{"formula": "am-HfO₂ with a surface F concentration of 6.7 at./nm²", "case": "Cl atom (bonded to Zr, and to 2 Hf of the surface) of intact adsorbed ZrCl4, areal coverage of 0.84 per square nanometer", "xc": "PBEsol ΔSCF on r²SCAN+rVV10 geometries", "remark": "not checked against measurements; one small patch, and a learned potential made the glass; the surface is metastable, as it has a lower form; a bond of the surface opens", "ΔBE(Cl 2p3/2) vs. Cl bonded to Zr in ZrCl₄(g) [eV]": -1.03}